| Crystal | Space group | Case | Theory | Remark | Result |
|---|---|---|---|---|---|
| Ca2PbBr6 | - | neutral Br vacancy (next to 1 Ca and 2 Pb) in a sheet, 27-atom cell | HSEsol | doubtful | ionization energy 5.33 eV |
| hafnium zirconium sulfide (HfZr2S6) | R-3 | Sn substituting for Hf (Sn_Hf), on 1 of 4 sublattice sites | r2SCAN+rVV10 | - | theoretical widest gap near the Fermi level 0.942 eV; theoretical gap between filled and empty levels 0.942 eV |
| NiCu5Al4 intermetallic | Cm | (010)-oriented surface, 4.1 Å thick film | WC | doubtful: it includes the strain energy of another functional's geometry | surface energy 1.73 J/m² |
| cesium sodium aluminum fluoride (Cs2NaAlF6) | Fm-3m | S substituting for F (S_F), on 1 of 24 sublattice sites | DFT (PBEsol) | - | net spin moment of the cell 1 μB; largest spin moment on one atom 0.602 μB |